Simulation summary

* YGaN<sub>2</sub> (P3m1), under biaxial strain of -3% in the (0001) plane, other dimensions fixed: HSE06@PBE computed smallest direct gap 2.789 eV
* ZrVGe<sub>2</sub> (P4/mmm): r²SCAN (remark: doubtful) volume 18.7 Å³/atom
* 2H-AgCoO<sub>2</sub>: GLLB-SC electron effective mass 0.62 m_e
* RuCuTi<sub>2</sub> (P4/mmm): PBEsol lowest optical phonon at the zone centre (negative if imaginary) 146.0 cm⁻¹
* rock-salt BaTe (Fm-3m), +2% biaxial strain in the (001) plane: PBEsol (remark: doubtful) electron effective mass 0.36 m_e
* WSiN<sub>2</sub> (P3m1), lattice fixed to that of WAlN<sub>2</sub>: PBEsol density of states within about 0.2 eV of the Fermi level 0.102 states/eV per atom
* TaTiMo2 (P2/m), on the lattice of TaWMo2: PBEsol density of states within about 0.2 eV of the Fermi level 1.182 states/eV per atom, mean Fermi velocity 3.749 10⁵ m/s, Drude plasma energy (mean over directions) 6.707 eV, resistivity times mean free path, ρλ (mean over directions) 5.811 10⁻¹⁶ Ω m²
* CsCdH<sub>3</sub> (Pm-3m): SevenNet-l3i5 (machine-learned potential) volume 16.3 Å³/atom